Calculated properties

La2YAlN (P4/mmm) by LDA -> bulk modulus 81 GPa
LaPd2Al (R-3m) by HISS -> bulk modulus 89 GPa
Cd2Sc2O5 (R3m) by GGA-PBEsol -> bulk modulus 140 GPa
Sr3Sc2O6 (I4/mmm) by SevenNet-0 (machine-learned potential) -> bulk modulus 103 GPa
Mo4SnPb3O16 (R3) by PET-OMAD-S (machine-learned potential) -> bulk modulus 24 GPa
MgCdZn3Te5 (Imm2) by GGA-PBEsol -> bulk modulus 45 GPa
Cd6Te3S2Se (Cm) by Stillinger-Weber (force field) -> bulk modulus 49 GPa
MoCu2 (I4/mmm) by PET-OMat-S (machine-learned potential) -> bulk modulus 170 GPa
RuAl5 (P-3m1) by HSE -> bulk modulus 107 GPa
Nb4CuSn (I422) by HSE -> bulk modulus 178 GPa
Sc2ZrTe4 (Cmmm) by PET-OMat-S (machine-learned potential) -> bulk modulus 49 GPa
TiCu4 (I4/m) by PET-MAD-S 1.6 (machine-learned potential) -> bulk modulus 146 GPa
HgY (Pm-3m) by GGA-PBEsol -> bulk modulus 74 GPa
YScAlN3 (C2/m) by MACE-MPA-0 (machine-learned potential) -> bulk modulus 177 GPa
Y6InBiC2 (Fm-3m) by GGA-PBEsol -> bulk modulus 85 GPa
SrIr2Zn (R-3m) by SevenNet-l3i5 (machine-learned potential) -> bulk modulus 71 GPa